DFT results

1. Pb2ZrTiO6 (R3m), Fe on Pb's site, on the 3a site with 9 O neighbours at a mean 2.77 Å: DD-RSH-CAM nearest-neighbor Fe-O distance (charge state +3) 1.80 angstrom, off-centre displacement of the Fe atom at charge +3 1.60 angstrom, nearest-neighbor Fe-O distance (charge state +1) 1.91 angstrom, off-centre displacement of the Fe atom at charge +1 1.32 angstrom, nearest-neighbor Fe-O distance (charge state 0) 2.02 angstrom, off-centre displacement of the Fe atom at charge 0 1.17 angstrom